compound, system, method, remark, result
the reaction RhCl(CO)2* → RhCl(CO)* + CO* on Rh(111) precovered with 11.9 Al per nm², 1.01 nm² cell, harmonic transition-state theory on rev-vdW-DF2, "this method missed its lab check on clean surfaces' barriers; a bond is so stretched that an adsorbate may be little more than its pieces; an adsorbed state may be short-lived; it may split as it lands; the search may have missed a lower arrangement of the layer; may be too fast, as any rise to the separated fragments isn't counted", "200 °C forward rate constant, log10(k/s⁻¹) 5.5; 300 °C forward rate constant, log10(k/s⁻¹) 6.8; 400 °C forward rate constant, log10(k/s⁻¹) 7.7"
the reaction cyclo[CH(O)CHCH2CH2CHCH]* → cyclo[CH(O)CHCHCH2CHCH]* + H* on Ir(100), -, harmonic transition-state theory on RPBE//rev-vdW-DF2, -, "200 °C forward rate constant, log10(k/s⁻¹) 8.5; 300 °C forward rate constant, log10(k/s⁻¹) 9.2; 400 °C forward rate constant, log10(k/s⁻¹) 9.7; log10 of the backward rate constant in site⁻¹ s⁻¹ at 300 °C and unit coverages 4.7"
the reaction H2* → 2 H* on Mo(110) precovered with 3.6 PF3 per nm², 1.12 nm² cell, harmonic transition-state theory on r2SCAN+rVV10//rev-vdW-DF2, the same calculation in rev-vdW-DF2 missed its lab check on clean surfaces' barriers; it may split as it lands, "200 °C forward rate constant, log10(k/s⁻¹) 13.0; 300 °C forward rate constant, log10(k/s⁻¹) 13.1; 400 °C forward rate constant, log10(k/s⁻¹) 13.1"
the reaction Ru(CH2CHCHCH2)(CO)3* → Ru(CO)3* + CH2CHCHCH2* on Ru(0001) precovered with 10.1 O per nm², 1.59 nm² cell, harmonic transition-state theory on RPBE//rev-vdW-DF2, "a ligand is bound by another atom than usual; the barrier may be too high, as the path starts above the reactants' lowest state; only an estimate, as no saddle converged; may be too fast, as any rise to the separated fragments isn't counted; the reactant is unbound in this method, so this means little", "200 °C forward rate constant, log10(k/s⁻¹) 13.0; 300 °C forward rate constant, log10(k/s⁻¹) 13.1; 400 °C forward rate constant, log10(k/s⁻¹) 13.1"
the reaction Al(C2H5)F* → Al(C2H5)* + F* on Al/Ru-terminated RuAl(110), -, harmonic transition-state theory on optB88-vdW//rev-vdW-DF2, the same calculation in rev-vdW-DF2 missed its lab check on barriers, "200 °C forward rate constant, log10(k/s⁻¹) 8.3; 300 °C forward rate constant, log10(k/s⁻¹) 9.2; 400 °C forward rate constant, log10(k/s⁻¹) 9.8; log10 of the backward rate constant in site⁻¹ s⁻¹ at 300 °C and unit coverages 13.1"
"SiH₄(ads) → SiH₃(ads) + H(ads) on MoSi₂(112) (tetragonal, Si termination, Cl precoverage 8.1 nm⁻²)", 1.24 nm² cell, harmonic transition-state theory on rev-vdW-DF2, "this method missed its lab check on clean surfaces' barriers; the surface itself rearranges; the layer has a lower arrangement that the search missed; the layer rearranges into a higher form than its reference, and a lower one may exist; may include a further rebuilding of the surface; a lower path, on which other bonds change too, may exist", "200 °C forward rate constant, log10(k/s⁻¹) -1.8; 300 °C forward rate constant, log10(k/s⁻¹) 0.4; 400 °C forward rate constant, log10(k/s⁻¹) 2.0"
the reaction AlH3Cl* → AlH3* + Cl* on Al-terminated NiAl(100), -, harmonic transition-state theory on RPBE//rev-vdW-DF2, -, "200 °C forward rate constant, log10(k/s⁻¹) 7.8; 300 °C forward rate constant, log10(k/s⁻¹) 8.6; 400 °C forward rate constant, log10(k/s⁻¹) 9.2; log10 of the backward rate constant in site⁻¹ s⁻¹ at 300 °C and unit coverages 9.2"